| Crystal | Symmetry | Method | Mean Bader charge on sodium atoms [e] | Mean Bader charge on lanthanum atoms [e] | Mean Bader charge on mercury atoms [e] | Mean Bader charge on fluorine atoms [e] |
|---|---|---|---|---|---|---|
| NaLaHgF₆ | P3 | r2SCAN meta-GGA | 0.91 | 2.37 | 1.38 | -0.78 |